{"compound": "SrPd3Bi2", "space_group": "C2/m", "method": "DFT-r2SCAN", "mass density [g/cc]": 10.01, "energy above the lowest-energy combination of other phases [meV atom⁻¹]": 6, "cohesive energy Ec [eV/atom]": 3.66, "DOS(EF) [per eV per atom]": 0.45}